First-principles data

A Zn atom (neighbours O at 1.96, 1.99, 2.02 and 2.04 Å; nearest metal In at 2.99 Å; 2.67 Å from the defect) at interstitial H (charge +1; as a hydroxyl; nearest metals Zn at 2.4 Å, Zn at 2.5 Å, Zn at 2.7 Å, In at 3.1 Å and Ga at 3.4 Å) in low-density amorphous InGaZnO4 (5.53 g/cm³) was studied in DFT-r2SCAN (remark: such values missed their lab check; a learned potential made the glass; includes a lasting rearrangement of the glass), where its electric quadrupole interaction constant C_Q(⁶⁷Zn) equals 10.7 MHz and its ηQ equals 0.85.